Simulation summary

Calculations on Ru10Pd2Ga11Pb in P1 with HSE06 yield a density of states N(E) averaged over approximately EF ± 0.4 eV of 0.279 states/eV per atom.
Calculations on Pt2Cu in Pnma with r²SCAN yield a density of states N(E) averaged over approximately EF ± 0.4 eV of 0.819 states/eV per atom.
Calculations on substitutional zinc on the magnesium site (10-fold site) in Mg12Sc in I4/mmm (with 8.33% zinc) with LDA yield a density of states N(E) averaged over approximately EF ± 0.4 eV of 0.473 states/eV per atom.
With PBEsol, we obtain for substitutional zinc on the gallium site in Sr2RuGa6 in P-3 (1 out of 18) a density of states N(E) averaged over approximately EF ± 0.4 eV of 0.454 states/eV per atom.
Calculations on substitutional bismuth on the cadmium site in AgCd2AlO4 in I-42m (1 out of 8) with PBEsol yield a density of states N(E) averaged over approximately EF ± 0.4 eV of 0.058 states/eV per atom.
With PBEsol, we obtain for a neutral gallium monovacancy (10-fold site) in BaZn2Ga6 in P4/mmm (supercell size: 36 atoms) a density of states N(E) averaged over approximately EF ± 0.4 eV of 0.340 states/eV per atom.
With HSE06, we obtain for BaNiZnGe2 in F222 a density of states N(E) averaged over approximately EF ± 0.4 eV of 0.392 states/eV per atom.
Calculations on a neutral Fe-on-Pt antisite in Mn2Fe3PtNi2 in Pm (32-atom cell) with PBEsol (remark: doubtful: the cells may be in different spin or electronic states, so their differences needn't come from the stated change) yield a density of states N(E) averaged over approximately EF ± 0.4 eV of 1.117 states/eV per atom and an electron spin polarization in an energy window around EF of -13.20 %.
Calculations on substitutional tantalum on the hafnium site (12-fold site) in Hf6VAs2 in P31m (1 out of 18) with r2SCAN+SOC yield a density of states N(E) averaged over approximately EF ± 0.4 eV of 0.695 states/eV per atom.
With HSE06, we obtain for MgNbPd6 in P4/mmm a density of states N(E) averaged over approximately EF ± 0.4 eV of 0.256 states/eV per atom.
With HSE06, we obtain for substitutional tantalum on the calcium site in Ba4SrCa2 in R-3m (with 25% tantalum) a density of states N(E) averaged over approximately EF ± 0.4 eV of 1.220 states/eV per atom.
Calculations on Ta substituting for Nb in K3ZrNb2O9 in P-3m1 (1 in 6) with r2SCAN+SOC yield a density of states N(E) averaged over approximately EF ± 0.4 eV of 0.391 states/eV per atom.
Calculations on substitutional antimony on the silicon site (site 2 of 4) in Mo3Si4C7 in R3m (with 25% antimony) with r2SCAN-L yield a density of states N(E) averaged over approximately EF ± 0.4 eV of 0.401 states/eV per atom.
Calculations on substitutional potassium on the cesium site in Cs2Co3S4 in C2/m (1 out of 8) with PBEsol (remark: doubtful: it relaxed to a cell whose proportions differ from the given one's by over 8%) yield a density of states N(E) averaged over approximately EF ± 0.4 eV of 0.795 states/eV per atom, an electron spin polarization in an energy window around EF of 3.37 %, a net μ_spin per cell of 8.476 μ_B and a maximum local spin moment of 0.768 μ_B.
Calculations on neutral hydrogen in an interstitial position in Be12Pd in I4/mmm (supercell size: 52 atoms) with mTASK yield a density of states N(E) averaged over approximately EF ± 0.4 eV of 0.127 states/eV per atom.
With r²SCAN, we obtain for substitutional lithium on the copper site in Cu3Au-type PdCu3 (1 out of 24) a density of states N(E) averaged over approximately EF ± 0.4 eV of 0.344 states/eV per atom.